DFT results

crystal & case & theory & remark & N 1s binding energy shift with respect to N bound to 2 C and one Zr in gas-phase CpZr(NMe2)3 [eV] & initial-state part of the N 1s shift (relative to N bonded to 2 C and Zr in gaseous ZrCp(NMe2)3) [eV] & final-state (screening) part of the N 1s shift (relative to N bonded to 2 C and Zr in gaseous ZrCp(NMe2)3) [eV] \\
\hline
amorphous SiO2 with 4.1 OH per nm² & N atom (in C7H11NZr; bonded to 2 C and Zr; accepting an H bond from O) of the adsorbed product of the step O-H* + O-Zr(C5H5)(NMe2)2* → (O)2Zr(C5H5)(NMe2)* + HNMe2 (earlier: ZrCp(NMe2)3 binds at O-H and loses NMe2 as HNMe2), coverage 0.69 per nm² & r2SCAN ΔSCF on r2SCAN+rVV10 geometries & not checked against measurements; one small patch, and a learned potential made the glass; the surface is metastable, as it has a lower form; the product may have lower forms & 0.92 & 1.40 & -0.48 \\